Computed values

Ta2NbC3 in P-3m1, (10-10) surface, 10.9 Å film
functional: DFT-LDA
near-Fermi-level density of states (DOS, window half-width ≈ 0.2 eV): 0.404 states/eV per atom

Hf₄Ti₄C₅ in C2/m
functional: SevenNet-l3i5 (machine-learned potential)
B_0: 166 GPa

RbO₃Br in R3m
functional: r²SCAN
static dielectric constant: 5.9

fluorite-type CoSi₂ (111) in Fm3̄m, film thickness 12.3 Å
functional: DFT-LDA
near-Fermi-level density of states (DOS, window half-width ≈ 0.2 eV): 0.520 states/eV per atom

C54 TiSi₂ (010) in Fddd, film thickness 8.3 Å
functional: GGA-PBE
nearest-neighbor distance averaged over all atoms: 2.515 angstrom
height difference between the highest and lowest nuclei in the film: 7.161 angstrom
closest atom–atom distance: 2.501 angstrom

HfZr₃Si₄S₄ in I4mm
functional: PET-OMat-S+D3(BJ) (machine-learned potential)
S-wave velocity of the polycrystalline material: 4.188 km/s
Debye temperature derived from elastic moduli: 540.9 K

ZrCuSiAs (100) in P4/nmm, film thickness 3.6 Å
functional: DFT-LDA
surface formation energy: 1.78 J m⁻²

HgZnSnSe₃S in P1
functional: PET-OMAD-S (machine-learned potential)
heat of formation: -0.39 eV atom⁻¹

Mg₂CdZnO₄ in P4/mmm
functional: DFT-LDA
theoretical electronic band gap: 0.17 eV

WMoSi₄ (100) in C2/m, film thickness 15.7 Å
functional: GGA-PBE
near-Fermi-level density of states (DOS, window half-width ≈ 0.2 eV): 0.316 states/eV per atom

Sb2SeTe2 in Cm
functional: GGA-PBE
lowest q = 0 optical phonon frequency ν_opt (minus sign if imaginary): 31.98 cm^-1

FeB₄ (010) in Pnnm, film thickness 5.3 Å
functional: GGA-PBE
magnetic moment: 0.13 μ_B/atom

Ta₃CN₂ in Amm2
functional: GGA-PBEsol
volume per atom: 11.5 Å3/atom

zinc-blende HgSe, arsenic dopant on a selenium site, site fraction 1/16
functional: DFT-LDA
remark: doubtful: it includes the strain energy of another functional's geometry
ΔE_sub: 0.97 eV

Hf₂Si₃C₅ in Cm, tantalum dopant on a hafnium site (site 1 of 2), site fraction 1/6
functional: MACE-MPA-0 (machine-learned potential)
ΔE_sub: -0.70 eV

B20 MnGe (001), film thickness 7.1 Å
functional: GGA-PBE
magnetic moment: 1.20 μ_B/atom

B₃Al₂P₅ in Cm, zinc dopant on an aluminum site (site 1 of 2), site fraction 1/6
functional: DFT-LDA
remark: doubtful: it includes the strain energy of another functional's geometry
ΔE_sub: 0.37 eV

La₂CoNi in R3m
functional: GGA-PBEsol
near-Fermi-level density of states (DOS, window half-width ≈ 0.2 eV): 1.257 states/eV per atom
mean magnitude of the group velocity on the Fermi surface: 2.058 10⁵ m/s

Co3NiSi8 in Pmmm
functional: GGA-PBE
near-Fermi-level density of states (DOS, window half-width ≈ 0.4 eV): 0.271 states/eV per atom

MnFePtNi in Pmm2, cobalt dopant on a platinum site, site fraction 1/8
functional: GGA-PBE
remark: doubtful
lattice parameter a: 2.712 angstrom
cell length b: 3.571 angstrom
unit cell dimension c: 5.375 angstrom
average distance from the dopant site to its 12 nearest neighbors: 2.608 angstrom
ΔV_atom/V_atom: -1.402 %

W (110), film thickness 13.4 Å
functional: PW91
theoretical electronic band gap: 0.00 eV
experiment: bulk W (Im-3m): band gap 0 eV (a metal, no gap)

PtNi3Al4 in P4/mmm, neutral Al-on-Pt antisite, 32-atom cell, from the pure elements
functional: GGA-PBEsol
formation energy: 1.74 eV

Co2ZrSi2 in I4/mmm, (100) surface, 5.6 Å film
functional: MACE-MPA-0 (machine-learned potential)
surface formation energy: 2.37 J m⁻²

CaMnZn₂ (100) in P4/nmm, film thickness 8.1 Å
functional: DFT-LDA
magnetic moment: 0.00 μ_B/atom

NbSn3S8 in P-3m1
functional: PET-MAD-S 1.6 (machine-learned potential)
remark: doubtful: it includes the strain energy of another functional's geometry
heat of formation: -0.65 eV atom⁻¹

Sc₂Ge₂Te₅ in P3̄m1, neutral missing scandium atom, 36-atom host supercell, chemical potentials taken from the elemental phases
functional: rev-vdW-DF2
formation energy: 4.25 eV

BiSbO₄ (010) in Cmmm, film thickness 14.9 Å
functional: PBE+D4
remark: doubtful: it includes the strain energy of another functional's geometry
surface formation energy: 0.53 J m⁻²

AgGaBr₄ in C2/m
functional: PBE+D3
remark: doubtful: it includes the strain energy of another functional's geometry
heat of formation: -0.79 eV atom⁻¹

TiWO₅ (100) in Pmn2₁, film thickness 5.7 Å
functional: HSEsol
ionisation energy: 8.20 eV

InGaZnO₄ (112̄0) in R3m, film thickness 8.2 Å
functional: PBE0+D3(BJ)-ATM
theoretical smallest direct gap: 4.040 eV
experiment: bulk InGaZnO4 (R-3m): band gap 3.5 eV (single crystal)

MgZn₄O₅ in Imm2
functional: r2SCAN+D3(BJ)-ATM
remark: doubtful
hole conductivity effective mass (directional harmonic mean): 0.712 m_0

TiVGeSi₃ (100) in C2, film thickness 4.2 Å
functional: GGA-PBE
surface formation energy: 1.50 J m⁻²